formula; system; theory; shortest bond from adsorbate Mo to surface N [Å]; shortest hydrogen bond (N-H···O, from the surface's H to the acceptor) [Å]; largest change in Mo-Cl bond length on adsorption [Å]; largest change in Mo-O bond length on adsorption [Å]
MoO₂Cl₂ on GaN(10-10) with full NH₂ coverage of the top Ga atoms and full H coverage of the top N atoms (one per atom); not dissociated, surface concentration 1.01E14 cm-2; r2SCAN+rVV10; 2.22; 2.14; 0.308; 0.043